DFT results

When the (110) face of LaScAl₂ in P4/mmm (10.0 Å thin film) is calculated with LDA (remark: doubtful: it includes the strain energy of another functional's geometry), the surface energy γ is 1.21 J m-2.
We ran PBEsol+DMFT on the (112̄0) face of CrCdO₆I in P312 (10.2 Å thin film) (remark: not the ground state) and found that its largest long-lived d-shell local moment in the paramagnetic state is 2.901 μ_B and its max. instantaneous d moment is 3.056 μ_B.
We ran LDA on a neutral Sn vacancy (site 5 of 6) in Sn3Si2 in Cm (30-atom cell, Si-rich) and found that its E_form is 1.43 eV.
When SnAs in R3m is calculated with r²SCAN+D3(BJ), the volume is 28.9 A^3/atom.
When Cd substituting for Al in LaYAl2 in P4/mmm (1 in 16) is calculated with LDA, the density of states within about 0.4 eV of the Fermi energy is 0.550 states/eV per atom.
We ran r2SCAN on Nb2TiVO8 in Imm2 and found that its lattice parameter a is 6.658 Å, its unit-cell edge length b is 6.660 Å, its c is 6.034 Å, its density is 5.123 g/cm3, its ⟨d_NN⟩ is 1.958 Å and its shortest interatomic distance is 1.927 Å.
We ran HSE06 on a Sc_Nb center (site 1 of 5) in TiNb₁₀ in C2/m (1-in-30 replacement) and found that its density of states within about 0.4 eV of the Fermi energy is 1.160 states/eV per atom.
We ran r2SCAN on FeCo₂NiSe₆ in R3 and found that its density of states within about 0.4 eV of the Fermi energy is 0.544 states/eV per atom.
We ran r2SCAN on Zr₄P₃S in R3̄m and found that its density of states within about 0.4 eV of the Fermi energy is 0.434 states/eV per atom.
We ran WC on a Sb_Ga center in cubic GaN (1-in-16 replacement) and found that its ΔE_sub is 4.69 eV.
We ran MACE-MPA-0 (machine-learned potential) on TiAuAl in I4mm and found that its heat of formation is -0.43 eV/atom.
When a Pb_Ga center in Pd₇GaAs₂ in I4/mmm (1-in-5 replacement) is calculated with r²SCAN+rVV10, the density of states within about 0.4 eV of the Fermi energy is 0.362 states/eV per atom.
We ran PBEsol on Cd substituting for Ga in ScGaAl in P-6m2 (1 in 12) (remark: doubtful) and found that its density of states within about 0.4 eV of the Fermi energy is 0.381 states/eV per atom.
When YScTa2O8 in P2 is calculated with CAM-B3LYP, the calculated E_gap is 9.00 eV.
We ran PBEsol on Ni₂HfGe₂ in P4/nmm and found that its lowest zone-centre optic mode frequency (negative when imaginary) is 64.62 1/cm.
When a neutral Bᵢ center in Y₅Pd₄Ga in P4/mmm (periodic cell with 40 atoms) is calculated with r²SCAN+rVV10, the density of states within about 0.4 eV of the Fermi energy is 0.551 states/eV per atom.
When a Sb_S center (site 5 of 8) in Sn₃Pt₂S₈Se₂ in P3m1 (1-in-24 replacement) is calculated with TM (remark: doubtful: it includes the strain energy of another functional's geometry), the ΔE_sub is 0.84 eV.
When the (112̄0) face of AlB2-type USi₂ (8.0 Å thin film) is calculated with PBEsol, the E_vac − E_F is 3.85 eV. Measurements on USi2 (phase not stated) find a work function of 3 eV (thermionic emission).
When La6AuAg2 in P-3m1 is calculated with MS1 (remark: doubtful: it includes the strain energy of another functional's geometry), the heat of formation is -0.28 eV/atom.
We ran vdW-DF on Sn substituting for Si in ZrNi2Si2 in I4/mmm (1 in 10) and found that its density of states within about 0.4 eV of the Fermi energy is 0.599 states/eV per atom.
We ran HSE06 on Al substituting for Ni in NbIrNiZn in I-4m2 (1 in 8) and found that its density of states within about 0.4 eV of the Fermi energy is 0.403 states/eV per atom.
When a neutral V_Nb center (site 5 of 5) in TaNb₇AsP₇ in P2 (periodic cell with 32 atoms) is calculated with r2SCAN, the density of states within about 0.4 eV of the Fermi energy is 0.387 states/eV per atom.
When a Sb_Se center in TiSnS₃Se in Imm2 (1-in-6 replacement) is calculated with HSE06, the density of states within about 0.4 eV of the Fermi energy is 0.143 states/eV per atom.
We ran r²SCAN+D3(BJ) on a neutral Csᵢ center in Cs₂AsTe₃ in P2₁/c (24-site supercell, all Δμ = 0 relative to the elemental phases) and found that its E_form is -0.31 eV.
We ran HISS on the (010) face of K₂AuCoO₄ in Amm2 (11.1 Å thin film) and found that its conduction band minimum below the vacuum level is 1.72 eV.
When a Pd_Ca center (10-fold site) in Ca₃SiO in Imma (1-in-18 replacement) is calculated with HSE06 (remark: doubtful: it includes the strain energy of another functional's geometry), the ΔE_sub is 1.81 eV.
When the (112̄0) face of Au₂AgCuIn in R3m (4.5 Å thin film) is calculated with PBEsol, the surface energy γ is 0.96 J m-2.
We ran MS-PBEl on Au₃GeSb in P1̄ (remark: doubtful: it includes the strain energy of another functional's geometry) and found that its heat of formation is -0.04 eV/atom.
When a neutral Na-on-In antisite (site 1 of 2) in NaIn2BiI6 in R3 (30-atom cell) is calculated with HSE06, the average outward relaxation of the first-neighbor shell around the defect is -0.160 Å and the maximum displacement of a host atom from its unrelaxed position is 0.265 Å.
We ran r²SCAN+D3(BJ) on SiTe in Cmc2₁ and found that its volume is 28.7 A^3/atom.
We ran r2SCAN on the (10-10) surface of FePt5 in P-62m (4.1 Å film) (remark: doubtful) and found that its spin polarization ratio near the Fermi energy is -24.52 %.
When TiV₂Se₆ in C2/m is calculated with r²SCAN+D3(BJ), the density of states within about 0.2 eV of the Fermi energy is 0.297 states/eV per atom, the spin polarization ratio near the Fermi energy is 63.38 % and the maximum local spin moment is 1.346 μ_B.